Simulation summary

Within r2SCAN on HSE06 geometries, a P–F defect pair (P<sub>C</sub>–F<sub>C</sub>) in 4H-silicon carbide (4H polytype, charge +1, spin 1/2, on the quasi-cubic site of C and the quasi-cubic site of C, about C1 symmetry, nucleus: F with 1 Si at 1.63 Å, part of the defect, 2.23 Å from the atom with the most spin) (remark: in a test radical the isotropic part was over 25% off the all-electron value) is found to have an a<sub>iso</sub>(¹⁹F) of 562 MHz and an axial component b of the fluorine-19 hyperfine interaction (A∥ = a<sub>iso</sub> + 2b) of 51.6 MHz.